At the HSE06 level, a trigonal TlCdInBr₆(112̄0) slab (P312) (film 7.0 angstroms in thickness) shows a conduction band minimum below the vacuum level of 3.80 eV. At the r²SCAN level, a rhombohedral Mg₂Pb₂SnS₅(112̄0) slab (R3̄m) (film 7.9 angstroms in thickness) shows a conduction band minimum below the vacuum level of 3.18 eV. According to optB88-vdW, a monoclinic AgZnInSe₃(010) slab (Cm) (film 8.3 angstroms in thickness) has a conduction band minimum below the vacuum level of 4.57 eV. At the HSE06 level, an orthorhombic Ta₃O₇F(010) slab (Cmmm) (film 5.3 angstroms in thickness) shows a conduction band minimum below the vacuum level of 2.95 eV. At the HSE06 level, a neutral sulfur vacancy (V_S) in a sheet of InGa₃Se₃S (cell size N_atoms = 48) (remark: doubtful) shows a conduction band minimum below the vacuum level of 4.38 eV. According to r2SCAN+rVV10, S substituting for Se in a sheet of Si2Se (1 in 16) has a conduction band minimum below the vacuum level of 4.66 eV. According to optB88-vdW, an orthorhombic Ag₂GeS₂Te(100) slab (Imm2) (film 6.2 angstroms in thickness) has a conduction band minimum below the vacuum level of 4.52 eV. According to HISS, a monoclinic Cr₂MnZnF₈(100) slab (C2/m) (film 3.4 angstroms in thickness) (remark: not the ground state) has a conduction band minimum below the vacuum level of 4.04 eV. According to EV93, a trigonal Cs₂KI₃(112̄0) slab (P3̄m1) (film 10.5 angstroms in thickness) has a conduction band minimum below the vacuum level of 1.63 eV. At the HSE06 level, the (010) surface of Rb2CuTaSe4 (Fddd) (13.8 Å film) shows a conduction band minimum below the vacuum level of 2.58 eV. At the r2SCAN+rVV10 level, the (100) surface of CuTa2O6 (P-1) (10.9 Å film) (remark: not the ground state) shows a conduction band minimum below the vacuum level of 5.14 eV. According to optB86b-vdW, the (010) surface of InAl2N3 (Imm2) (14.6 Å film) has a conduction band minimum below the vacuum level of 4.41 eV.